DFT results

Mg2Hg3S4Se (space group R3m); r2SCAN; hole eff. mass (directional harmonic avg.) 0.287 m_e
TiSiO4 (space group I-4), under biaxial strain of +3% in the (001) plane, other dimensions fixed; r2SCAN; E(ε) − E(0) 26.62 meV atom⁻¹; half-trace of the in-plane stress tensor (compression negative) 6.790 GPa